Computed values

formula  system  method  remark  result
amorphous multicomponent oxide with In, Ga and Zn cations in a mole ratio of 2:1:3  24 In atoms, melt-quench model no. 5, without defects  DFT-r2SCAN  not checked against measurements; a learned potential made the glass  initial-state ΔBE(In 1s), avg. of the 10 atoms bonded to 5 O vs. avg. of all In 0.00 eV; initial-state ΔBE(In 1s), avg. of the 12 atoms bonded to 6 O vs. avg. of all In -0.09 eV
amorphous multicomponent oxide with In, Ga and Zn cations in a mole ratio of 1:4:1  12 In atoms, melt-quench model no. 5, without defects  DFT-r2SCAN  not checked against measurements; a learned potential made the glass  initial-state ΔBE(In 1s), avg. of the 7 atoms bonded to 5 O vs. avg. of all In 0.20 eV; initial-state ΔBE(In 1s), avg. of the 4 atoms bonded to 6 O vs. avg. of all In -0.23 eV
amorphous multicomponent oxide with In, Ga and Zn cations in a mole ratio of 5:1:3  40 In atoms, melt-quench model no. 6, without defects  DFT-r2SCAN  not checked against measurements; a learned potential made the glass  initial-state ΔBE(In 1s), avg. of the 20 atoms bonded to 5 O vs. avg. of all In 0.02 eV; initial-state ΔBE(In 1s), avg. of the 20 atoms bonded to 6 O vs. avg. of all In -0.02 eV